Computed values

product complex for the gas-phase ligand-exchange reaction Ir(CH₂CHCH₂)(CO)₃ + BH₃ → IrH(CO)₃ + BH₂CH₂CHCH₂, S = 0; ωB97X-D3(BJ); distance between the B and C atoms that become bonded in the reaction: 1.58 Å; B-C MBO (bond formed on reaction): 1.04
gaseous BMe⁺, doublet, cation of: methylboron; ωB97X-D3(BJ); d(B–C): 1.483 Å
gaseous BMe3(NH2Me); PBE0-D3(BJ); B-C internuclear separation (center-ligand): 1.616 Å; B-N internuclear separation (center-ligand): 1.669 Å; q_IAO of the central B: 0.20 e; net atomic charge of the central boron atom by Bader partitioning: 1.96 e
gaseous BMeF2; PBE0-D3(BJ); B-C internuclear separation (center-ligand): 1.554 Å; B-F internuclear separation (center-ligand): 1.323 Å; q_IAO of the central B: 0.85 e; net atomic charge of the central boron atom by Bader partitioning: 2.31 e
gaseous BEtCl, name: chloro(ethyl)boron; ωB97X-D3(BJ); boron–carbon distance (centre to ligand): 1.558 Å; d(B–Cl): 1.732 Å; angle between the B–C and B–Cl bonds: 126 degrees
pre-reactive complex for gas-phase ligand exchange between Ti(CH₃)Cl₃ and BH₃ to form TiHCl₃ and BH₂CH₃, S = 0; ωB97X-D3(BJ); distance between the B and C atoms that become bonded in the reaction: 3.14 Å; B-C MBO (bond formed on reaction): 0.00
gaseous BEt2Cl⁻, doublet, anion of: chlorodiethylborane; ωB97X-D3(BJ) (remark: the ion is at best metastable); boron–carbon distance (centre to ligand): 1.609 Å; d(B–Cl): 1.920 Å; C–B–C valence angle: 119 degrees; angle between the B–C and B–Cl bonds: 111 degrees
gaseous BMe(NH3), name: ammine(methyl)boron; ωB97X-D3(BJ); d(B–C): 1.582 Å; d(B–N): 1.693 Å; angle between the B–C and B–N bonds: 102 degrees
transition state of the gas-phase ligand exchange Si(CH3)3(N(CH3)2) + BH3 → SiH(CH3)2(N(CH3)2) + BH2CH3, on the singlet surface; ωB97X-D3(BJ); forming B–C bond length: 1.90 Å; Mayer bond order (MBO) of the B–C bond being formed: 0.49
gaseous BMeEt, name: ethyl(methyl)boron; ωB97X-D3(BJ); boron–carbon distance (centre to ligand): 1.556 Å; C–B–C valence angle: 128 degrees
gaseous BMe2(CH2tBu), name: dimethyl(neopentyl)borane; ωB97X-D3(BJ); boron–carbon distance (centre to ligand): 1.581 Å; smallest C–B–C valence angle: 116 degrees; largest ∠C–B–C: 127 degrees
gaseous BMe2(SiCl3), name: dimethyl(trichlorosilyl)borane; ωB97X-D3(BJ); boron–carbon distance (centre to ligand): 1.562 Å; d(B–Si): 2.015 Å; C–B–C valence angle: 124 degrees; minimum C-B-Si angle: 117 degrees; maximum C-B-Si angle: 119 degrees